Ca3Hf2N6Ta in C2/m, substitutional Zr on the Hf site, 1/6 substitution by HSE03 → electronic DOS in a window of about ±0.4 eV centered on the Fermi energy 0.142 states/eV per atom
Al7Au3Ca in R-3c, neutral vacancy on the Ca sublattice, 44-site supercell by SG4 → electronic DOS in a window of about ±0.4 eV centered on the Fermi energy 0.352 states/eV per atom
RuSb3Zr5 in P63/mcm, substitutional Ge on the Sb site, 1/12 substitution by r2SCAN meta-GGA → electronic DOS in a window of about ±0.4 eV centered on the Fermi energy 0.653 states/eV per atom
ordered Ag2Al0.5Ga0.5 in Pmc21 by revTPSS → electronic DOS in a window of about ±0.4 eV centered on the Fermi energy 0.279 states/eV per atom
RuNiAl12 in Amm2, neutral H interstitial, 28-atom cell by HSE06 hybrid DFT → electronic DOS in a window of about ±0.4 eV centered on the Fermi energy 0.334 states/eV per atom
Cu7NiZn4 in P-1, neutral vacancy on the Zn sublattice (site 2 of 2), 24-site supercell by AM05 → electronic DOS in a window of about ±0.4 eV centered on the Fermi energy 0.357 states/eV per atom
Mg2La3Ag in P4/mmm by HSEsol → electronic DOS in a window of about ±0.4 eV centered on the Fermi energy 0.812 states/eV per atom
AgCl6Cs2Pb in I4/m by vdW-DF-cx → electronic DOS in a window of about ±0.4 eV centered on the Fermi energy 0.151 states/eV per atom